{"formula": "N2S4O2", "sg": "P-1", "xc": "r2SCAN+D4", "calculated density [g cm⁻³]": 2.11, "energy relative to competing phases [meV atom⁻¹]": 299}
{"formula": "Pd2AsSe3", "sg": "P21, #4", "xc": "DFT (r2SCAN)", "ΔEf [eV per atom]": -0.3}
{"formula": "VBrCl", "sg": "P63mc, #186", "xc": "r2SCAN+rVV10", "max. atomic moment [Bohr magnetons]": 2.45, "magnetic polarization J [T]": 0.00, "energy of the lowest non-ferromagnetic order relative to the ferromagnetic state [meV per magnetic atom]": -43}
{"formula": "LiTl4GaO4", "sg": "I-4, #82", "xc": "hybrid DFT (HSE06)", "calculated minimum vertical gap between the valence and conduction bands [eV]": 2.30}